Simulation summary

HSE06 gives the neutral Ca vacancy in CaCdPd [Pnma] (24-atom cell, from the pure elements) (remark: doubtful: it includes the strain energy of another functional's geometry) a formation energy E_f of 2.55 eV.

AM05 gives a neutral Ni-on-Cu antisite defect in AgCu2Ni [P4/mmm] (32-atom cell, from the pure elements) (remark: doubtful: it includes the strain energy of another functional's geometry) a formation energy E_f of 0.27 eV.